According to r²SCAN, with faces that a learned potential relaxed and DFT didn't, hexagonal Nb₃Bi₂S₆ (space group P6₃/mcm) has a 5 nm particle formation energy from slabs optimized with a machine learning potential rather than DFT of -0.889 eV per atom.